First-principles data

According to r²SCAN, Ca2GaGe (Amm2) has a minimum Ga–Ge interatomic distance of 2.59 angstrom, a minimum Ca–Ge interatomic distance of 3.12 angstrom and a minimum Ca–Ga interatomic distance of 3.13 angstrom.